Simulation summary

| formula | space group | case | functional | result |
|---|---|---|---|---|
| AgInTeSe | Cc | Te on Se's site, in the growth that favours it most | r2SCAN+rVV10 with HSE06 band edges | formation energy for EF in the middle of the band gap 0.03 eV |
| Ga0.5Sc0.5TaO4 | P2/c | random alloy | r2SCAN | mean nearest-neighbour Ga–O distance 2.01 angstrom; mean nearest-neighbour Sc–O distance 2.10 angstrom |